Calculated properties

crystal & system & theory & remark & enthalpy at 298 K relative to the separated reactants [kJ/mol] \\
\hline
reactant complex of the gas-phase oxygen transfer Co(CO)2(NO) + N2O → CoO(CO)2(NO) + N2 & spin singlet & ωB97M-V//ωB97X-D3(BJ) & not checked against measurements; spin-contaminated & -39.4 \\